DFT results

formula & symmetry & method & electron mass (along c) [m_e] & electron mass (along b) [m_e] & electron mass (along a) [m_e] \\
\hline
KNb5O13 & Pbcm & r2SCAN & 1.3 & 2.6 & 9.7 \\